Calculations on the potassium gold antimonide K3Au3Sb2 (space group R-3m) with r²SCAN+rVV10 yield a magnetization M of 0.00 μ_B/atom. With r2SCAN, we obtain for Mn16Al26Pb5 (space group P4/mmm) (remark: the magnetic order is undecided) a magnetization M of 0.00 μ_B/atom.